DFT results

formula; space group; functional; remark; result
Cu3Ta7O19; P63/m; r2SCAN + SOC; The undoped crystal's own electrons and holes change the coefficient by 10 μV/K or more up to 10¹⁸ per cm³ at 900 K, and the second set's often at heavier doping and lower temperature too. Those values hang on the gap, and on giving electrons and holes the same relaxation time. r2SCAN usually makes a gap too narrow. In the DFT code and without spin-orbit coupling, HSE06 gives these bands a gap of 2.45 eV; undoped conductivity over relaxation time (900 K) 0.0033 ×10¹⁸ per Ω m s
HgCd3Se4; P-43m; r2SCAN + SOC; The undoped crystal's own electrons and holes change the coefficient by 10 μV/K or more up to 10¹⁸ per cm³ at 600 K and up to 10¹⁹ at 900 K, and the second set's often at heavier doping and lower temperature too. Those values, of which some even have their sign reversed, hang on the gap, and on giving electrons and holes the same relaxation time. r2SCAN usually makes a gap too narrow. HSE06 gives these bands a gap of 0.94 eV; "undoped conductivity over relaxation time (300 K) 8.9e-05 ×10¹⁸ per Ω m s; undoped conductivity over relaxation time (600 K) 0.031 ×10¹⁸ per Ω m s; undoped conductivity over relaxation time (900 K) 0.27 ×10¹⁸ per Ω m s"
PbS2; I4/mcm; HSE06 + SOC; -; "undoped conductivity over relaxation time (300 K) 0.0093 ×10¹⁸ per Ω m s; undoped conductivity over relaxation time (600 K) 0.28 ×10¹⁸ per Ω m s; undoped conductivity over relaxation time (900 K) 1.1 ×10¹⁸ per Ω m s"
Ag2AuPS4; Fmm2; r2SCAN + SOC; -; "undoped conductivity over relaxation time (a, 900 K) 0.0032 ×10¹⁸ per Ω m s; undoped conductivity over relaxation time (b, 900 K) 0.00067 ×10¹⁸ per Ω m s; undoped conductivity over relaxation time (c, 900 K) 0.00081 ×10¹⁸ per Ω m s"
HgIn2Se4; I-4; r2SCAN + SOC; The undoped crystal's own electrons and holes change the coefficient by 10 μV/K or more up to 10¹⁸ per cm³ at 900 K, and the second set's often at heavier doping and lower temperature too. Those values hang on the gap, and on giving electrons and holes the same relaxation time. r2SCAN usually makes a gap too narrow. HSE06 gives these bands a gap of 1.33 eV; "undoped conductivity over relaxation time (a, 600 K) 0.00045 ×10¹⁸ per Ω m s; undoped conductivity over relaxation time (a, 900 K) 0.018 ×10¹⁸ per Ω m s; undoped conductivity over relaxation time (c, 600 K) 0.00033 ×10¹⁸ per Ω m s; undoped conductivity over relaxation time (c, 900 K) 0.014 ×10¹⁸ per Ω m s"
Hf2N2Se; P63/mmc; r2SCAN + SOC; The undoped crystal's own electrons and holes change the coefficient by 10 μV/K or more up to 10¹⁸ per cm³ at 900 K, and the second set's often at heavier doping and lower temperature too. Those values hang on the gap, and on giving electrons and holes the same relaxation time. r2SCAN usually makes a gap too narrow. HSE06 gives these bands a gap of 1.42 eV; "undoped conductivity over relaxation time (600 K) 0.00063 ×10¹⁸ per Ω m s; undoped conductivity over relaxation time (900 K) 0.023 ×10¹⁸ per Ω m s"
Ti2GeO6; P42/mnm; r2SCAN + SOC; -; undoped conductivity over relaxation time (900 K) 0.00013 ×10¹⁸ per Ω m s
BaAg2SiSeS3; P1; r2SCAN + SOC; -; "undoped conductivity over relaxation time (600 K) 1.7e-05 ×10¹⁸ per Ω m s; undoped conductivity over relaxation time (900 K) 0.0016 ×10¹⁸ per Ω m s"
Zr2TiPd4Sb4; I-42m; HSE06 + SOC; -; "undoped conductivity over relaxation time (a, 600 K) 0.0044 ×10¹⁸ per Ω m s; undoped conductivity over relaxation time (a, 900 K) 0.11 ×10¹⁸ per Ω m s; undoped conductivity over relaxation time (c, 600 K) 0.0021 ×10¹⁸ per Ω m s; undoped conductivity over relaxation time (c, 900 K) 0.061 ×10¹⁸ per Ω m s"
Ge3Si13; P1; HSE06 + SOC; -; "undoped conductivity over relaxation time (600 K) 0.00033 ×10¹⁸ per Ω m s; undoped conductivity over relaxation time (900 K) 0.020 ×10¹⁸ per Ω m s"
As5Te7I; Cm; HSE06 + SOC; -; "undoped conductivity over relaxation time (third, 300 K) 1.8e-05 ×10¹⁸ per Ω m s; undoped conductivity over relaxation time (third, 600 K) 0.012 ×10¹⁸ per Ω m s; undoped conductivity over relaxation time (third, 900 K) 0.13 ×10¹⁸ per Ω m s"
Cu3PS4; Pmn21; r2SCAN + SOC; The undoped crystal's own electrons and holes change the coefficient by 10 μV/K or more up to 10¹⁸ per cm³ at 900 K, and the second set's often at heavier doping and lower temperature too. Those values hang on the gap, and on giving electrons and holes the same relaxation time. r2SCAN usually makes a gap too narrow. HSE06 gives these bands a gap of 2.24 eV; undoped conductivity over relaxation time (900 K) 0.0028 ×10¹⁸ per Ω m s